First-principles data

Crystal, Functional, Remark, Result
"amorphous In–Zn mixed oxide, In:Zn = 1:1 in at.%", r²SCAN, a learned potential made the glass, 3-fold coordinated Zn fraction 0 %; 4-fold coordinated Zn fraction 85 %; 5-fold coordinated Zn fraction 14 %; 6-fold coordinated Zn fraction 0 %
amorphous InGaZnO with metal composition In:Ga:Zn = 2:1:3 in atomic ratio, r²SCAN, a learned potential made the glass, 3-fold coordinated Zn fraction 2 %; 4-fold coordinated Zn fraction 79 %; 5-fold coordinated Zn fraction 17 %; 6-fold coordinated Zn fraction 1 %
amorphous InGaZnO with metal composition In:Ga:Zn = 5:1:3 in atomic ratio, r²SCAN, a learned potential made the glass, 3-fold coordinated Zn fraction 1 %; 4-fold coordinated Zn fraction 75 %; 5-fold coordinated Zn fraction 24 %; 6-fold coordinated Zn fraction 1 %
"amorphous Sn–Zn mixed oxide, Sn:Zn = 2:1 in at.%", r²SCAN, a learned potential made the glass; not checked against measurements, 3-fold coordinated Zn fraction 3 %; 4-fold coordinated Zn fraction 56 %; 5-fold coordinated Zn fraction 39 %; 6-fold coordinated Zn fraction 3 %
amorphous InGaZnO4 of low density (5.24 g/cm³), r²SCAN, a learned potential made the glass, 3-fold coordinated Zn fraction 7 %; 4-fold coordinated Zn fraction 83 %; 5-fold coordinated Zn fraction 10 %
amorphous InAlZnO with metal composition In:Al:Zn = 1:1:1 in atomic ratio, r²SCAN, a learned potential made the glass; not checked against measurements, 3-fold coordinated Zn fraction 4 %; 4-fold coordinated Zn fraction 78 %; 5-fold coordinated Zn fraction 18 %
"amorphous Ga–Zn mixed oxide, Ga:Zn = 5:1 in at.%", r²SCAN, a learned potential made the glass, 3-fold coordinated Zn fraction 2 %; 4-fold coordinated Zn fraction 66 %; 5-fold coordinated Zn fraction 29 %; 6-fold coordinated Zn fraction 3 %